Calculated properties

MnSnF6 (Fm-3m) by HSE -> calculated bandgap energy 3.94 eV
AgMnCl4 (C2/c) by HSE -> calculated bandgap energy 1.29 eV
Y3SbS6 (Cmc2_1) by HSE -> calculated bandgap energy 1.64 eV
EuZr(AsO4)2 (C2/m) by HSE -> calculated bandgap energy 1.58 eV